We ran r2SCAN with semicore states on an O atom (bonded to 3 In and 1 Ga at 1.84 to 2.56 Å) in amorphous phase of InGaZnO4 (270 K/ps quench) (quenched sample no. 1, free of defects) (remark: such values missed their lab check; a learned potential made the glass) and found that its quadrupole coupling C_Q of ¹⁷O is 2.66 MHz.

We ran r2SCAN on an O atom (bonded to 2 In, 1 Ga and 1 Zn; 2.80 Å from the defect) at an O vacancy holding one H (charge +1; as H on metal; the missing O was bonded to 2 In and 2 Ga; nearest metals Ga at 1.8 Å, Ga at 2.0 Å, In at 2.3 Å, In at 2.4 Å and Ga at 3.4 Å) in amorphous In-Ga-Zn oxide (In:Ga:Zn = 4:1:1) (remark: such values missed their lab check; a learned potential made the glass) and found that its quadrupole coupling C_Q of ¹⁷O is -1.88 MHz and its field-gradient asymmetry η is 0.34.